Simulation summary

gaseous NCl3, name: nitrogen trichloride; ωB97M-V//ωB97X-D3(BJ); proportion of Cl 3p character in the MO containing the added electron in the highly elongated anion: 90 %; proportion of N 2p character in the MO containing the added electron in the highly elongated anion: 7 %; root-mean-square radius of the extra electron's orbital in the much stretched anion: 1.5 Å